According to BLYP+D3(BJ), SrCaNI (space group R3m, No. 160) has a calculated Eg^dir of 2.302 eV.
At the RS-DDH+SOC level, NaBiTe2 (space group R3m) shows a calculated Eg^dir of 0.934 eV.